According to GGA-PBEsol, MgIrNi2C [P4/mmm, No. 123] has a B0 of 214 GPa.